Simulation summary

[r²SCAN on r²SCAN+rVV10 geometries] surface-hydroxylated m-ZrO₂(-111) (4.5 OH_br/nm²), surface Zr atom (bonded to 6 O; 1.8 Å below the adsorbate-free surface's top heavy atom) beside reacted HfCp(NMe2)3 (turned into C11H24HfN3 (with H from the slab, on O)), surface concentration Γ = 0.75 nm⁻² (remark: other products may be lower; less sure, as electrons probably drifted into a level that the hole pulls down): Bader charge of Zr (with the core hole, counting its charge) = 2.63 e